Formula & Symmetry & Case & Theory & Result & experimental value \\
\hline
trigonal ordered Ga$_{0.625}$Al$_{0.375}$Te$_{0.375}$Se$_{0.625}$ & P3m1 & - & DFT (LDA) & theoretical width of the largest electronic gap close to E$_{F}$ 0.495 eV; theoretical ε(lowest unoccupied) − ε(highest occupied) 0.495 eV & - \\
(10$\bar{1}$0)-oriented trigonal BaY$_{2}$S$_{3}$ surface & P$\bar{3}$m1 & 6.9 Å thick film & DFT-PBEsol & theoretical band-gap energy 0.00 eV & - \\
In5PAs4 & Imm2 & (100) surface, 6.4 Å film & MS0 & CBM depth below vacuum 4.42 eV & - \\
tetragonal Mg$_{2}$LaZn$_{4}$ & I4/mmm & - & r²SCAN+rVV10 & density of states within about 0.4 eV of the Fermi energy 0.422 states/eV per atom & - \\
pyrite-type PbO$_{2}$ & Pa$\bar{3}$ & Sc$_{\mathrm{Pb}}$ center, 1 out of 8 & hybrid DFT (HSE06) & theoretical width of the largest electronic gap close to E$_{F}$ 0.283 eV; theoretical ε(lowest unoccupied) − ε(highest occupied) 0.000 eV; total magnetization of the cell 1 μ_B; largest atomic spin magnetic moment 0.145 μ_B & undoped PbO2 (β, P42/mnm): optical gap = 1.7 eV \\
(110)-oriented tetragonal TiPt surface & P4/mmm & 5.9 Å thick film & DFT (r2SCAN) & density of states within about 0.2 eV of the Fermi energy 1.495 states/eV per atom & - \\
orthorhombic Pt$_{8}$ZnIn$_{5}$Ga$_{2}$ & Amm2 & - & DFT (r2SCAN) & E$_{f}$ -0.47 eV atom⁻¹ & - \\
HfPtGa6 & R-3m & - & hybrid DFT (HSE06) & density of states within about 0.4 eV of the Fermi energy 0.254 states/eV per atom & - \\
orthorhombic HfTaCr & Imma & - & DFT (r2SCAN) & density of states within about 0.4 eV of the Fermi energy 0.953 states/eV per atom & - \\
orthorhombic Sc$_{4}$PAsBiSb & Imma & - & DFT (r2SCAN) & E$_{f}$ -1.27 eV atom⁻¹ & - \\
cubic CaRhCu$_{4}$ & F$\bar{4}$3m & v$_{\mathrm{Rh}}^{0}$ center, supercell size: 24 atoms & DFT (r2SCAN) & density of states within about 0.4 eV of the Fermi energy 0.387 states/eV per atom & - \\
Zr6CuTe2 & P31m & Se substituting for Te, 1 in 12 & DFT-PBEsol & density of states within about 0.4 eV of the Fermi energy 0.705 states/eV per atom & - \\